DFT results

## rhombohedral AgCu2Al2 [R3m]
WC results
density of states within about 0.2 eV of the Fermi level: 0.308 states/eV per atom

## hexagonal TiO2 [P6_222], +3% shear deformation between [1-100] and [11-20]
HSE06 results
calculated band gap: 5.07 eV
measured: TiO2 (TiO2(B)): band gap = 3.0 eV (n-type)